Simulation summary

Formula; Symmetry; Case; Method; Remark; Result
amorphous SiC:H with a hydrogen content of 42 at.% (simulation cell Si40C44H60); -; reaction Si-CH3 + CH3OH → Si-OCH3 + CH4 of one molecule with one Si-CH3 bond, one 1.88 Å bond taken as typical, Si (attacked, 4 C neighbours) and C (leaving, 3 H and 1 Si neighbours at 106°, 108° and 120° to the bond), once reacted; r2SCAN+rVV10; the glass is a bond-switching model; "net Bader charge of the silicon atom under attack 2.92 e; Bader charge of the oxygen from the molecule -1.40 e"
amorphous Ga2O3; -; O atom (bonded to 4 Ga at 1.87 to 2.25 Å), pristine, quenched model 5; LAK on r2SCAN geometries; "such values missed their lab check; a learned potential made the glass"; C_Q(¹⁷O) 4.01 MHz
clean monoclinic ZrO2(001) surface; -; "etch step *ZrF2 + *O + HF(g) → *ZrF2-F + *O-H (HF splitting its H-F bond; once the site has reacted with 2 HF), cell area 1.07 nm²"; RPBE//r2SCAN+rVV10; "not checked against measurements; other bonds change too; the surface is metastable, as it has a lower form"; reaction energy at the most favourable site found (product relative to separated reactants) -0.80 eV
a-Y2Si2O7; -; one H2 molecule, at one cell's bottleneck, in a ring of 3 Y, 2 Si and 5 O atoms, centred 1.8 Å from the nearest atom of the undisturbed glass, closest contact H to O 1.93 Å, at the transition state; r2SCAN+rVV10; "a learned potential made the glass; bonds of the glass change"; "net Bader charge on the molecule -0.03 e; molecular bond distance d_mol 0.743 angstrom; maximum displacement d_max of any glass atom 0.59 angstrom; E_strain (glass) 0.62 eV"
hydroxylated anatase TiO2(001), with 4.7 terminal OH per nm²; -; recoil ejection of O from the surface, O knocked outward at 0° to the surface normal, starting 1.62 Å below the highest atom, 2 O-Ti bonds to the substrate, 1.28 nm² supercell at 0 K; r2SCAN+rVV10 on r2SCAN geometries; not checked against measurements; energy to remove a neutral O atom to infinity without relaxation 8.91 eV
α-quartz SiO2(0001) with 9.7 F per nm², after replacing 1.4 O per nm² by 2 F each; -; reaction O(surface) + F2(g) → 2 F(surface) + 1/2 O2(g), 1.44 nm² cell; rev-vdW-DF2//r2SCAN+rVV10; not checked against measurements; avg. reaction energy, zero to current coverage -3.68 eV
Ga(CH3)3 + CH3SH → Ga(CH3S)(CH3)2 + CH4 (gas-phase protonolysis); -; -; PW6B95-D3(BJ)//ωB97X-D3(BJ); -; enthalpy change of the reaction at 298 K -113.8 kJ/mol
single Rh impurity atom in amorphous BN with sp² bonding; -; in charge state 0, mean value across supercells; DD-PBE0 on r2SCAN geometries; "not checked against measurements; the glass is a bond-switching model; the guest binds to a flaw of the glass in some cells; may be too low, as a lower state was found"; migration barrier over 10 Å from the lowest-energy site 1.83 eV
elementary step AlHCl2* + * → AlCl2* + H* on Co(0001); -; -; harmonic transition-state theory on rev-vdW-DF2; "this method missed its lab check on barriers; no saddle, as the path falls straight to the products"; "log10 of the backward rate constant in site⁻¹ s⁻¹ at 300 °C and unit coverages 7.5; log10 of the reactive sticking coefficient at 300 °C 0.0"
CCCHCHO on Rh(100); -; -; rev-vdW-DF2; -; "smallest bond length between C of the adsorbate and Rh of the surface 2.01 angstrom; smallest bond length between O of the adsorbate and Rh of the surface 2.00 angstrom; longest C-C bond length in the adsorbate 1.47 angstrom; d_max(C-H) within the adsorbate 1.11 angstrom; r(C–O) within the adsorbate 1.33 angstrom"
the reaction Mo((CH3)3CN)2Cl2* + Al* → Mo((CH3)3CN)2Cl* + AlCl* on Mo(110) precovered with 14.3 Al per nm²; -; 1.75 nm² cell; harmonic transition-state theory on r2SCAN+rVV10//rev-vdW-DF2; "the same calculation in rev-vdW-DF2 missed its lab check on clean surfaces' barriers; an adsorbed state may be short-lived; it may split as it lands; may be too fast, as any rise to the separated fragments isn't counted"; "200 °C forward rate constant per site at unit coverages, log10(k/s⁻¹) 6.9; 300 °C forward rate constant per site at unit coverages, log10(k/s⁻¹) 8.0; 400 °C forward rate constant per site at unit coverages, log10(k/s⁻¹) 8.8"
monoclinic hafnium dioxide; P21/c; defect pair of a substitutional niobium impurity at the hafnium site and an oxygen vacancy, charge +2, spin 1/2, on the O site with 3 Hf at a mean 2.08 Å, about C1 symmetry, nucleus: Hf with 7 O at 2.04 to 2.30 Å, 3.48 Å from the atom with the most spin; r2SCAN on HSE06 geometries; -; spin density integrated over the atom's Voronoi cell 0.005 electrons
4H-carborundum; P63mc; substitutional tungsten impurity at the silicon site, polytype 4H, Si k-site, defect charge +1, spin S = 1/2, no carrier-phonon scattering, N_def = 1×10²⁰ cm⁻³; r2SCAN + T-matrix and Boltzmann transport; "this method missed its lab check on dopants that give free carriers; the defect's scattering is probably a little low; leaves out scattering by the defect's spin or reorientation; rough, as its electronic state depends on the k-points"; "average phonon-defect scattering rate at 2 THz due to force-constant changes only 0.33 ns⁻¹; average phonon-defect scattering rate at 3 THz due to force-constant changes only 1.8 ns⁻¹; average phonon-defect scattering rate at 4 THz due to force-constant changes only 6.5 ns⁻¹; average phonon-defect scattering rate at 6 THz due to force-constant changes only 85 ns⁻¹; average phonon-defect scattering rate at 8 THz due to force-constant changes only 120 ns⁻¹; average phonon-defect scattering rate at 12 THz due to force-constant changes only 54 ns⁻¹"
SiHCl3 adsorbed on fluorinated bixbyite In2O3(111), with 3.4 bridging F per nm²; -; coverage 0.56 per nm², reacted: split into SiCl3 (on O) and H (on F and O), 1 Si-H bond opened; r2SCAN+rVV10; "not checked against measurements; electrons probably enter the slab's conduction band, so it's sensitive to the cell and method; other products may be lower"; reactive adsorption energy E_ads vs. gas-phase adsorbate (more negative = stronger binding) -1.60 eV
amorphous In-Ga-Zn-O (In:Ga:Zn = 5:1:3); -; "O atom (bonded to 3 In and 1 Ga; 3.03 Å from the defect) at interstitial H (charge +1; as a hydroxyl; nearest metals In at 2.6 Å, In at 2.6 Å, In at 2.7 Å, In at 2.7 Å and In at 2.8 Å)"; LAK on r2SCAN geometries; "such values missed their lab check; a learned potential made the glass; the sign means little, as η is near 1"; C_Q(¹⁷O) -1.83 MHz
a Si vacancy near the interface of SiO2 on relaxed Si0.5Ge0.5(001); -; 8.9 Å into the Si0.5Ge0.5 from interface 2, at a site bonded to 2 Ge + 2 Si, Fermi level at the VBM of Si0.5Ge0.5, against Si; HSE; "one site in one model; not converged with the cell's size; not checked against measurements"; ΔHf (q = -1) 4.08 eV
amorphous In-Ga-Zn-O (In:Ga:Zn = 2:1:1); -; "In atom (neighbours O at 2.11, 2.11, 2.11, 2.16 and 2.17 Å; nearest metal In at 3.06 Å; 4.85 Å from the defect) at an O vacancy with one H 2.0 Å away (charge 0; as H on metal; the missing O was bonded to 2 In and 2 Zn; the metals nearest to the vacant site are In at 2.1 Å, In at 2.2 Å, Zn at 2.2 Å, Zn at 2.4 Å and Zn at 3.4 Å)"; r²SCAN; "not checked against measurements; a learned potential made the glass; it may ionize in a larger cell; this method's Ga and In couplings were 30 to 70% too small in two measured radicals; the isotropic part lacks core polarization; this form is never the stable one in HSE06"; "A_iso(¹¹⁵In) 116 MHz; ¹¹⁵In hyperfine interaction along the principal axis of weakest coupling 114 MHz; principal hyperfine parameter Aii of ¹¹⁵In (second largest in magnitude) 115 MHz; ¹¹⁵In hyperfine coupling tensor principal component (largest in magnitude) 119 MHz"
O-precovered Ru(0001) (0.25 ML, hcp sites, 2×2); -; "In atom (in C2H6In; bonded to 2 C, and to O of the surface) of the adsorbed product of the step InMe3 → InMe2* + Me*, 0.99 nm⁻² coverage"; r2SCAN ΔSCF on r2SCAN+rVV10 geometries; "its lab check passed, but had no case like this; its calibration, in a metal, may not carry over; the product may have lower forms"; In 3d5/2 binding energy (referenced to the Fermi level, calibrated to one measured line) 445.44 eV
gaseous AsCl2(OtBu); -; name: (tert-butoxy)dichloroarsine; G0W0@ωB97X-D3(BJ)//ωB97X-D3(BJ); -; "negative of the energy of occupied level 7 relative to vacuum, counted from the highest, degenerate levels grouped 12.8 eV; negative of the energy of occupied level 8 relative to vacuum, counted from the highest, degenerate levels grouped 12.8 eV; negative of the energy of occupied level 9 relative to vacuum, counted from the highest, degenerate levels grouped 13.1 eV; negative of the energy of occupied level 10 relative to vacuum, counted from the highest, degenerate levels grouped 13.5 eV; negative of the energy of occupied level 11 relative to vacuum, counted from the highest, degenerate levels grouped 14.0 eV; negative of the energy of occupied level 12 relative to vacuum, counted from the highest, degenerate levels grouped 14.5 eV"
F added to a Si dangling bond backed by two C and one N, near the interface between nitrided SiO2 and the (11-20) face of 4H-SiC; -; 0.7 Å on the 4H-SiC side of interface 2; HISS; "one site in one model; the site was built around H, so may be tight; a lower structure may be missing; not checked against measurements"; "binding energy of F relative to a free F atom (positive if bound), charge state 0 before and after binding 6.62 eV; E_bind relative to an isolated F atom (Fermi energy at the 4H-SiC VBM, positive for exothermic binding) 4.96 eV; fluorine binding energy referenced to the isolated atom (Fermi energy at the center of the 4H-SiC bandgap, positive if favorable) 6.62 eV; F binding energy Eb (free-atom reference, positive if bound, EF at the 4H-SiC CBM) 6.17 eV"
GaAlAs2 (P-4m2) with Se on 3.12% of the As sites (6.8×10²⁰ cm⁻³); -; ordered alloy, periodic array of neutral dopants, at the undoped r2SCAN lattice, no spin-orbit coupling; HSE06 on r2SCAN geometries; this method missed its lab check; calculated Eg(charged) − Eg(neutral) for the undoped host with as many extra electrons in jellium -0.018 eV
added K atom in a-ZrB2; -; seeded in the largest open-volume sites and relaxed, site-averaged; r²SCAN; "not checked against measurements; a learned potential made the glass"; incorporation energy with respect to bulk K 4.07 eV
zincblende gallium(III) phosphide; F-43m; substitutional rhodium impurity at the gallium site, μ_tot(q = -1) = 3 μB, μ_tot(q = -2) = 2 μB; HSE; such values missed their lab check; "emission FWHM at 0 K for electron capture in charge state -1 0.14 eV; photoluminescence linewidth at 0 K for recombination of a valence-band hole with the defect in charge state -2 0.15 eV"
rock-salt SrO with 4 Ba for Sr in 16 formula units; -; one quasi-random cell, stress-free, space group P1, pseudocubic axes a ≤ b ≤ c; r2SCAN+rVV10; this method missed its lab check; "soft-mode frequency along the a axis 145 cm-1; soft-mode frequency along the b axis 158 cm-1; soft-mode wavenumber along c 158 cm-1; a-axis soft-mode contribution normalized to the a-axis ionic dielectric constant 0.40; b-axis soft-mode contribution normalized to the b-axis ionic dielectric constant 0.29; relative contribution of the soft mode to the lattice dielectric constant along c 0.12"